Cs(NH$_{3}$)NH$_{2}$ (Pnma) by DFT (r2SCAN) → rms displacement at 298 K (Cs, a) 0.195 Å, rms displacement at 298 K (Cs, b) 0.192 Å, rms displacement at 298 K (Cs, c) 0.179 Å, rms displacement at 298 K (N, a) 0.205 Å, rms displacement at 298 K (N, b) 0.191 Å, rms displacement at 298 K (N, c) 0.184 Å
NaS$_{2}$ (I-42d) by DFT (r2SCAN) → rms displacement at 298 K (Na, c) 0.191 Å, rms displacement at 298 K (Na, perpendicular to c) 0.180 Å, rms displacement at 298 K (S, c) 0.156 Å, rms displacement at 298 K (S, perpendicular to c) 0.153 Å
La(CN$_{2}$)F (Cmcm) by DFT (r2SCAN) → rms displacement at 298 K (La, a) 0.069 Å, rms displacement at 298 K (La, b) 0.083 Å, rms displacement at 298 K (La, c) 0.074 Å, rms displacement at 298 K (C, a) 0.090 Å, rms displacement at 298 K (C, b) 0.078 Å, rms displacement at 298 K (C, c) 0.082 Å
BaSi(BO$_{3}$)$_{2}$ (R-3) by DFT (r2SCAN) → rms displacement at 298 K (Ba, c) 0.083 Å, rms displacement at 298 K (Ba, perpendicular to c) 0.086 Å, rms displacement at 298 K (Si, c) 0.080 Å, rms displacement at 298 K (Si, perpendicular to c) 0.056 Å, rms displacement at 298 K (B, c) 0.079 Å, rms displacement at 298 K (B, perpendicular to c) 0.063 Å
CaCo$_{2}$Ga$_{3}$ (Cmcm) by DFT (r2SCAN) → rms displacement at 298 K (Ca, a) 0.107 Å, rms displacement at 298 K (Ca, b) 0.123 Å, rms displacement at 298 K (Ca, c) 0.098 Å, rms displacement at 298 K (Co, a) 0.084 Å, rms displacement at 298 K (Co, b) 0.073 Å, rms displacement at 298 K (Co, c) 0.073 Å
La2Ag2O2SeS (P4mm) by DFT (r2SCAN) → rms displacement at 298 K (Ag, c) 0.146 Å, rms displacement at 298 K (Ag, perpendicular to c) 0.153 Å, rms displacement at 298 K (La, c) 0.083 Å, rms displacement at 298 K (La, perpendicular to c) 0.075 Å, rms displacement at 298 K (O, c) 0.097 Å, rms displacement at 298 K (O, perpendicular to c) 0.080 Å
TiVO$_{4}$ (Cm) by r2SCAN+U → rms displacement at 298 K (O, a) 0.077 Å, rms displacement at 298 K (O, b) 0.085 Å, rms displacement at 298 K (O, c) 0.084 Å
Nb$_{4}$CoP (P4/mcc) by DFT (r2SCAN) → rms displacement at 298 K (Nb, c) 0.065 Å, rms displacement at 298 K (Nb, perpendicular to c) 0.061 Å, rms displacement at 298 K (Co, c) 0.055 Å, rms displacement at 298 K (Co, perpendicular to c) 0.064 Å, rms displacement at 298 K (P, c) 0.067 Å, rms displacement at 298 K (P, perpendicular to c) 0.064 Å
SmRuAsO (P4/nmm) by DFT (r2SCAN) → rms displacement at 298 K (Sm, c) 0.076 Å, rms displacement at 298 K (Sm, perpendicular to c) 0.071 Å, rms displacement at 298 K (Ru, c) 0.089 Å, rms displacement at 298 K (Ru, perpendicular to c) 0.063 Å, rms displacement at 298 K (As, c) 0.076 Å, rms displacement at 298 K (As, perpendicular to c) 0.074 Å
CuMg3Sn2S8 (Imm2) by DFT (r2SCAN) → rms displacement at 298 K (Sn, a) 0.107 Å, rms displacement at 298 K (Sn, b) 0.090 Å, rms displacement at 298 K (Sn, c) 0.093 Å, rms displacement at 298 K (S, a) 0.100 Å, rms displacement at 298 K (S, b) 0.095 Å, rms displacement at 298 K (S, c) 0.096 Å
NdNi₂Ge₂ (I4/mmm) by DFT (r2SCAN) → rms displacement at 298 K (Nd, c) 0.083 Å, rms displacement at 298 K (Nd, perpendicular to c) 0.072 Å, rms displacement at 298 K (Ni, c) 0.084 Å, rms displacement at 298 K (Ni, perpendicular to c) 0.109 Å, rms displacement at 298 K (Ge, c) 0.087 Å, rms displacement at 298 K (Ge, perpendicular to c) 0.088 Å
weberite-type Nd$_{3}$NbO$_{7}$ (Pnma) by DFT (r2SCAN) → rms displacement at 298 K (O, a) 0.081 Å, rms displacement at 298 K (O, b) 0.091 Å, rms displacement at 298 K (O, c) 0.114 Å
La$_{2}$NiSnO$_{6}$ (P2$_{1}$/c) by r2SCAN+U → rms displacement at 298 K (Sn, a) 0.058 Å, rms displacement at 298 K (Sn, b) 0.058 Å, rms displacement at 298 K (Sn, c) 0.058 Å, rms displacement at 298 K (O, a) 0.083 Å, rms displacement at 298 K (O, b) 0.086 Å, rms displacement at 298 K (O, c) 0.084 Å
Ca$_{2}$Mn$_{2}$O$_{2}$SeS (Cm) by DFT (r2SCAN) → rms displacement at 298 K (O, a) 0.096 Å, rms displacement at 298 K (O, b) 0.098 Å, rms displacement at 298 K (O, c) 0.098 Å, rms displacement at 298 K (Se, a) 0.107 Å, rms displacement at 298 K (Se, b) 0.093 Å, rms displacement at 298 K (Se, c) 0.091 Å
BaZrF$_{6}$ (P2$_{1}$/c) by DFT (r2SCAN) → rms displacement at 298 K (Ba, a) 0.110 Å, rms displacement at 298 K (Ba, b) 0.119 Å, rms displacement at 298 K (Ba, c) 0.099 Å, rms displacement at 298 K (Zr, a) 0.109 Å, rms displacement at 298 K (Zr, b) 0.100 Å, rms displacement at 298 K (Zr, c) 0.096 Å
Al5P3S3 (Pmm2) by DFT (r2SCAN) → rms displacement at 298 K (Al, a) 0.089 Å, rms displacement at 298 K (Al, b) 0.089 Å, rms displacement at 298 K (Al, c) 0.092 Å, rms displacement at 298 K (P, a) 0.082 Å, rms displacement at 298 K (P, b) 0.085 Å, rms displacement at 298 K (P, c) 0.084 Å
FeC$_{4}$O$_{4}$·2H$_{2}$O (R-3) by r2SCAN+U+rVV10 → rms displacement at 298 K (Fe, c) 0.104 Å, rms displacement at 298 K (Fe, perpendicular to c) 0.105 Å, rms displacement at 298 K (H, c) 0.174 Å, rms displacement at 298 K (H, perpendicular to c) 0.187 Å, rms displacement at 298 K (C, c) 0.131 Å, rms displacement at 298 K (C, perpendicular to c) 0.139 Å
YAlS$_{3}$ (Pnma) by DFT (r2SCAN) → rms displacement at 298 K (S, a) 0.084 Å, rms displacement at 298 K (S, b) 0.087 Å, rms displacement at 298 K (S, c) 0.086 Å
ordered Mg$_{0.125}$Cd$_{0.875}$O (P3m1) by DFT (r2SCAN) → rms displacement at 298 K (Mg, c) 0.103 Å, rms displacement at 298 K (Mg, perpendicular to c) 0.095 Å, rms displacement at 298 K (Cd, c) 0.125 Å, rms displacement at 298 K (Cd, perpendicular to c) 0.110 Å, rms displacement at 298 K (O, c) 0.122 Å, rms displacement at 298 K (O, perpendicular to c) 0.107 Å
CuSn(NH$_{3}$)$_{2}$(OH)$_{6}$ (P-1) by r2SCAN+rVV10 → rms displacement at 298 K (N, a) 0.138 Å, rms displacement at 298 K (N, b) 0.130 Å, rms displacement at 298 K (N, c) 0.139 Å, rms displacement at 298 K (H, a) 0.179 Å, rms displacement at 298 K (H, b) 0.183 Å, rms displacement at 298 K (H, c) 0.197 Å
CrB (Cmcm) by DFT (r2SCAN) → rms displacement at 298 K (Cr, a) 0.047 Å, rms displacement at 298 K (Cr, b) 0.046 Å, rms displacement at 298 K (Cr, c) 0.051 Å, rms displacement at 298 K (B, a) 0.059 Å, rms displacement at 298 K (B, b) 0.062 Å, rms displacement at 298 K (B, c) 0.054 Å
Mn$_{2}$AlCr$_{3}$S$_{8}$ (R-3m) by DFT (r2SCAN) → rms displacement at 298 K (S, c) 0.080 Å, rms displacement at 298 K (S, perpendicular to c) 0.082 Å
InGaIrO$_{6}$ (P-31c) by DFT (r2SCAN) → rms displacement at 298 K (In, c) 0.063 Å, rms displacement at 298 K (In, perpendicular to c) 0.065 Å, rms displacement at 298 K (Ga, c) 0.081 Å, rms displacement at 298 K (Ga, perpendicular to c) 0.060 Å, rms displacement at 298 K (Ir, c) 0.060 Å, rms displacement at 298 K (Ir, perpendicular to c) 0.050 Å
Sc6TeO12 (R-3) by DFT (r2SCAN) → rms displacement at 298 K (Sc, c) 0.064 Å, rms displacement at 298 K (Sc, perpendicular to c) 0.068 Å, rms displacement at 298 K (Te, c) 0.049 Å, rms displacement at 298 K (Te, perpendicular to c) 0.049 Å, rms displacement at 298 K (O, c) 0.072 Å, rms displacement at 298 K (O, perpendicular to c) 0.078 Å
Ag$_{2}$NiF$_{4}$ (Pbam) by r2SCAN+U → rms displacement at 298 K (Ag, a) 0.103 Å, rms displacement at 298 K (Ag, b) 0.139 Å, rms displacement at 298 K (Ag, c) 0.141 Å, rms displacement at 298 K (Ni, a) 0.091 Å, rms displacement at 298 K (Ni, b) 0.103 Å, rms displacement at 298 K (Ni, c) 0.088 Å
CaMg$_{2}$ZnF$_{8}$ (Cmmm) by DFT (r2SCAN) → rms displacement at 298 K (Ca, a) 0.109 Å, rms displacement at 298 K (Ca, b) 0.085 Å, rms displacement at 298 K (Ca, c) 0.077 Å, rms displacement at 298 K (Mg, a) 0.081 Å, rms displacement at 298 K (Mg, b) 0.094 Å, rms displacement at 298 K (Mg, c) 0.080 Å
AgBi$_{2}$F$_{12}$ (P-1) by r2SCAN+rVV10 → rms displacement at 298 K (F, a) 0.164 Å, rms displacement at 298 K (F, b) 0.166 Å, rms displacement at 298 K (F, c) 0.156 Å
Ag3In2(PO4)3 (C2/c) by DFT (r2SCAN) → rms displacement at 298 K (P, a) 0.083 Å, rms displacement at 298 K (P, b) 0.075 Å, rms displacement at 298 K (P, c) 0.073 Å, rms displacement at 298 K (O, a) 0.105 Å, rms displacement at 298 K (O, b) 0.106 Å, rms displacement at 298 K (O, c) 0.104 Å
wurtz-stannite Li$_{2}$CdGeS$_{4}$ by DFT (r2SCAN) → rms displacement at 298 K (Li, a) 0.142 Å, rms displacement at 298 K (Li, b) 0.145 Å, rms displacement at 298 K (Li, c) 0.150 Å, rms displacement at 298 K (Cd, a) 0.125 Å, rms displacement at 298 K (Cd, b) 0.138 Å, rms displacement at 298 K (Cd, c) 0.132 Å
LiCu2AsS4 (I-42m) by DFT (r2SCAN) → rms displacement at 298 K (S, c) 0.105 Å, rms displacement at 298 K (S, perpendicular to c) 0.101 Å
C16 Zr$_{2}$Ni by DFT (r2SCAN) → rms displacement at 298 K (Zr, c) 0.084 Å, rms displacement at 298 K (Zr, perpendicular to c) 0.092 Å, rms displacement at 298 K (Ni, c) 0.087 Å, rms displacement at 298 K (Ni, perpendicular to c) 0.093 Å
Mg$_{3}$SnTe$_{4}$ (P2/c) by r2SCAN+rVV10 → rms displacement at 298 K (Mg, a) 0.138 Å, rms displacement at 298 K (Mg, b) 0.133 Å, rms displacement at 298 K (Mg, c) 0.138 Å, rms displacement at 298 K (Sn, a) 0.121 Å, rms displacement at 298 K (Sn, b) 0.115 Å, rms displacement at 298 K (Sn, c) 0.121 Å